Task: estimate the optB88-vdW//rev-vdW-DF2 result for the reaction N2H4* → NH2NH* + H* on Ir(211) precovered with 1.6 acac per nm² (1.82 nm² cell, acac: acetylacetonate) (remark: the same calculation in rev-vdW-DF2 missed its lab check on clean surfaces' barriers; the layer rearranges into a higher form than its reference, and a lower one may exist; the layer has a lower arrangement that the search missed; the layer rearranges into a lower form than its reference; the search may have missed a lower arrangement of the layer).
Answer: activation barrier relative to the adsorbed reactant 0.88 eV and reverse barrier referenced to the products adsorbed separately 1.14 eV

Task: estimate the PBEsol result for antipolar orthorhombic (Pbca) HfO2 with Si on 6.25% of the cation sites and Ti on 6.25% of the cation sites (stress-free, one quasi-random Hf28Si2Ti2O64 cell) (remark: not checked against measurements; the polar phase is strongly distorted).
Answer: ΔE vs. Pca2_1 22.5 meV per formula unit

Task: estimate the HSE06 result for the Sc–N complex (Sc_Hf–N_O) in ferroelectric orthorhombic hafnium dioxide (charge +3, spin 1/2, on the O site with 3 Hf at a mean 2.10 Å, about C1 symmetry, nucleus: N with 2 O at 1.34 to 1.35 Å, 1 Sc at 2.29 Å and 1 Hf at 2.30 Å, part of the defect and with the most spin) (remark: the electron may be partly the host's own).
Answer: principal component of A(¹⁴N) with the smallest absolute value -1.51 MHz, ¹⁴N principal hyperfine coupling constant (middle by magnitude) -2.95 MHz, largest-magnitude principal value of the ¹⁴N hyperfine tensor 103 MHz and core-polarization contribution to the ¹⁴N isotropic hyperfine coupling constant -34.6 MHz

Q: What does r2SCAN+rVV10 with HSE06 band edges give for an O interstitial defect (O_i) in GeAsSe (Pnna) (with the pure elements as reservoirs) (remark: a lower state may be missing; not checked against measurements)?
A: The defect formation energy E^f for a mid-gap Fermi level is -1.11 eV.

Task: estimate the r2SCAN ΔSCF on HSE06 geometries result for a Si atom (bonded to 1 H at 1.60 Å, 1 O at 1.61 Å and 2 Si at 2.34 to 2.38 Å; bonded to the added H; 1.0 Å into the Si from the interface) at interstitial H (charge +1; 1.3 Å into the Si from the interface) in a stack of SiO2 on (110)-oriented Si (remark: atoms' shifts narrowly missed their lab check; one small model of the interface; a final state kept from drawing electrons into an empty level; the frozen core made Si's shifts 12% too large in test molecules).
Answer: Si 2p chemical shift relative to the same atom in the absence of the defect 1.26 eV

Q: What does r2SCAN give for an O atom (bonded to 4 In; 2.67 Å from the defect) at interstitial H (charge +1; as a hydroxyl; nearest metals Zn at 2.6 Å, In at 2.6 Å, In at 2.7 Å, In at 2.7 Å and In at 2.8 Å) in amorphous indium gallium zinc oxide with an atomic ratio of In:Ga:Zn = 5:1:3 (remark: not checked against measurements; a learned potential made the glass; without the cell's charged background, about 0.2 eV higher per unit of positive charge; with the core hole its sign may differ)?
A: The initial-state oxygen 1s core-electron binding energy minus its mean value in the film without defects is 0.10 eV and the initial-state contribution to the O 1s binding energy shift, referenced to the same atom with no defect present is 0.24 eV.

Task: estimate the r2SCAN ΔSCF on r2SCAN+rVV10 geometries result for a C atom (bonded to 3 C) of intact adsorbed Ru(EtCp)2 on clean (010) face of orthorhombic NiSi (Pnma, shortest axis b) (coverage 0.44 per nm²) (remark: its lab check passed, but had no case like this; the thin slab distorts; the surface is metastable, as it has a lower form; partly dissociated, with a bond stretched by over 18%).
Answer: C 1s BE (vs. EF, one-point calibration to experiment) 284.05 eV

Task: estimate the LAK on r2SCAN+rVV10 geometries result for γ-InSe (R3m) with 6.25 % of the Se atoms substituted by P, i.e. 1.1×10²¹ P per cm³ (bulk layered crystal, periodic array of neutral dopants, site beside 3 In (in its layer's lower half, along z), at the undoped r2SCAN+rVV10 lattice, site symmetry 3m, no spin-orbit coupling) (remark: not checked against measurements; another form is close in energy, and other methods may prefer it).
Answer: hole–dopant coupling strength (RMS matrix element × cell volume, Δk = 0.37 Å⁻¹, 0.61 eV from the VBM) 220 eV Å³

Q: What does r2SCAN give for an O atom (bonded to 4 Zn; 2.94 Å from the defect) at an O vacancy holding one H (charge +1; as H on metal; the missing O was bonded to 1 Ga and 3 Zn; nearest metals Zn at 1.7 Å, Zn at 2.1 Å, Zn at 2.2 Å, Ga at 3.0 Å and Zn at 3.4 Å) in amorphous oxide of Ga and Zn in the atomic ratio 1:5 (remark: such values missed their lab check; a learned potential made the glass)?
A: The ¹⁷O quadrupole coupling C_Q (eQV_zz/h) is -0.67 MHz and the η (EFG) is 0.36.

Task: estimate the r2SCAN result for a W dopant on an Al site (W_Al) in alpha-aluminium oxide (net spin 1 μB at charge -2 and 0 μB at charge -3) (remark: one charge is never the lowest (negative U); a lower state was found; such energies were too low in their lab check).
Answer: vertical optical ionization energy, electron to the conduction band, initial charge state -3 2.10 eV and Eem for hole capture at q = -3 (vertical, if radiative) 5.05 eV

Task: estimate the r2SCAN result for interstitial-type F defect near the boundary of non-crystalline HfO2 on non-crystalline InGaZn4O7 (4.6 Å into the amorphous HfO2 from interface 1, bonded to 2 Hf at charge +1, bonded to 3 Hf at charge -1) (remark: one site in one model; shallow levels aren't counted; includes a wider rearrangement of the stack; its depth differs with its charge).
Answer: stable charge state q at EF = EV (amorphous InGaZn4O7) 1 e and defect charge state with the Fermi level at the conduction band edge of amorphous InGaZn4O7 -1 e

Q: What does r2SCAN+rVV10 give for the reaction Si-C + HCl → Si-Cl + H-C of one molecule with one Si-C bond in hydrogen-free silicon oxycarbide glass with 9 atomic percent carbon (simulated as Si42C10O64) (at one 1.89 Å bond picked as typical, with the attacked Si bonded to 3 O and 1 C, and the leaving C to 4 Si at angles of 107°, 114° and 117° to the bond) (remark: the glass is a bond-switching model)?
A: The calculated band gap at Γ of the host cell before the molecule is added is 5.45 eV, the calculated Γ-point electronic gap of the cell in the initial state (molecule in place, not yet reacted) is 5.50 eV, the calculated gamma-point energy gap of the simulation cell at the TS geometry is 4.62 eV and the calculated Γ-point band gap of the product supercell is 5.46 eV.

Q: What does r2SCAN+rVV10 on rescaled rev-vdW-DF2 geometries give for a single Sb dopant replacing a host atom 5.2 Å under the Mo(111) surface (remark: the same calculation in rev-vdW-DF2 missed its lab check on pure metals)?
A: The E_form(Sb_Mo) with respect to SbH3(g) − 3/2 H2(g) and solid Mo is -0.32 eV.

Task: estimate the r2SCAN ΔSCF on HSE06 geometries result for an O atom (bonded to 3 Si at 1.70 to 1.81 Å; 3.6 Å from the defect's centre; 3.6 Å into the amorphous SiO2 from the interface) at an O vacancy (charge +2; 2.9 Å into the amorphous SiO2 from the interface) in a stack of a-Al2O3 on a-SiO2 (remark: atoms' shifts narrowly missed their lab check; one small model of the interface).
Answer: O 1s chemical shift relative to the same atom in the absence of the defect 3.36 eV

Task: estimate the r2SCAN with semicore states result for an O atom (bonded to 4 Zn at 1.97 to 2.07 Å) in amorphous indium gallium zinc oxide with an atomic ratio of In:Ga:Zn = 1:3:6 (defect-free, quenched sample 5) (remark: such values missed their lab check; a learned potential made the glass).
Answer: ¹⁷O quadrupole coupling C_Q (eQV_zz/h) -2.96 MHz

Task: estimate the ωB97M-V/SMD//B3LYP-D4 result for the aqueous hydrolysis of the Si-O bond of Si(OH)3-OSi(NH2)3 (SiON cluster model) assisted by H3PO4 (3 further explicit waters, etchant at 1 mol/L, an alternative to the lowest path found, associative path) (remark: this method missed its lab check).
Answer: ΔG‡ at 25 °C (maximum rise in G from the reactants or any prior minimum) 81.7 kJ/mol

Q: What does TASK on r2SCAN geometries give for Sn-doped GaN (P63mc, 2.78% of N sites substituted, 1.2×10²¹ cm⁻³) (periodic array of neutral dopants, at the undoped r2SCAN lattice, no spin-orbit coupling) (remark: not checked against measurements)?
A: The calculated mean energy of the lowest minority-spin Sn p level in the gap (above the valence band edge) is 1.50 eV, the calculated bottom of the lowest minority-spin Sn p level in the gap (above the valence band edge) is 1.37 eV, the calculated top of the lowest minority-spin Sn p level in the gap (above the valence band edge) is 1.66 eV, the filling of the lowest minority-spin Sn p level in the gap is 100 % and the share on Sn of the lowest minority-spin Sn p level in the gap is 35 %.

Task: estimate the r2SCAN+rVV10 result for a C atom (bonded to 3 H and C) of intact adsorbed Pt(MeCp)Me3 on bare GaN (10-10) substrate (coverage 1.01 per nm²) (remark: partly dissociated, with a bond stretched by over 18%; at best metastable, as a reacted form is lower).
Answer: shortest C–H bond length 1.09 Å, distance from C to its farthest bonded H neighbor 1.10 Å, bond length d(C-C) 1.49 Å and z coordinate relative to the highest non-hydrogen atom of the slab without adsorbate 3.2 Å

Q: What does r2SCAN-D4//ωB97X-D3(BJ) give for the gas-phase protolysis Sc(Me-amd)Cp2 + HCl → Sc(Me-amd)CpCl + CpH (Me-amd: N,N'-dimethylacetamidinate) (remark: the same calculation in ωB97M-V missed its lab check on transition metals' reaction enthalpies)?
A: The enthalpy of reaction at 298 K is -30.1 kJ/mol.

Task: estimate the r2SCAN with semicore states result for an O atom (bonded to 2 In and 1 Ga at 1.84 to 2.23 Å) in amorphous oxide of In and Ga in the atomic ratio 1:5 (defect-free, quenched sample 6) (remark: such values missed their lab check; a learned potential made the glass).
Answer: ¹⁷O quadrupole coupling C_Q (eQV_zz/h) 6.10 MHz

Task: estimate the r2SCAN+rVV10 result for the reaction Ti-O + CH3OH → Ti-OCH3 + H-O of one molecule with one Ti-O bond in non-crystalline TiO2 (mean over 3 typical bonds) (remark: barely checked against measurements; a learned potential made the glass; probably about 0.2 eV too low, to judge by coupled cluster on molecules; the search is unsure in glasses with a metal; at some sites the attacked bond doesn't fully break; at some sites a higher saddle may lie on the way).
Answer: relative TS energy ΔETS (w.r.t. the gas-phase reactant and guest-free glass) 3.60 eV

Q: What does r2SCAN give for an O atom (bonded to 1 In and 3 Zn; 3.33 Å from the defect) at an O vacancy with one H 3.3 Å away (charge -1; as H on metal; the missing O was bonded to 2 In and 2 Zn; the metals nearest to the vacant site are In at 1.6 Å, Zn at 1.8 Å, Zn at 2.0 Å, Zn at 2.3 Å and Zn at 3.6 Å) in amorphous In-Ga-Zn oxide (In:Ga:Zn = 5:1:6) (remark: not checked against measurements; a learned potential made the glass; it may ionize in a larger cell; metals trap two of the electrons, and in HSE06 such forms are almost never as stable as charge +1; without the cell's charged background, about 0.2 eV higher per unit of positive charge; with the core hole its sign may differ)?
A: The initial-state oxygen 1s core-electron binding energy minus its mean value in the film without defects is -0.11 eV and the initial-state contribution to the O 1s binding energy shift, referenced to the same atom with no defect present is -0.11 eV.

Q: What does rev-vdW-DF2 give for Ti(CH3NCH2)(N(CH3)2)2Cp adsorbed on Si/Ti-terminated C54-TiSi2(131) (axes a < b < c) (remark: a bond is so stretched that an adsorbate may be little more than its pieces)?
A: The Bader charge on the adsorbate (net) is -1.13 e, the work function change upon adsorption at one adsorbate per 1.84 nm² is -0.63 eV and the highest-frequency harmonic mode of the adsorbate is 3157 cm⁻¹.

Q: What does r2SCAN+rVV10 give for the band of the bend of CH bonded to two C and Ru (mixed with the C-C stretch of CH bonded to two C and Ru; the 3rd highest in wavenumber of 5 such; 2 modes per cell) at the reacting site before the step O-Ru(C5H5)* + HCOOH → O-Ru(O2CH)* + CpH (earlier: RuCp2 binds at O-H and loses Cp as CpH) on hydroxylated α-cristobalite SiO2(101) (single silanols, 4.9 OH/nm²) (1.6 nm² cell) (remark: such values missed their lab check in r2SCAN+rVV10)?
A: The mean harmonic wavenumber weighted by IR intensity is 1055 cm⁻¹ and the harmonic wavenumber after deuteration (H → D) is 774 cm⁻¹.